According to PBEsol, monoclinic Cu2BeGeSe3Te (Cm) has a volume of 21 Å³/atom.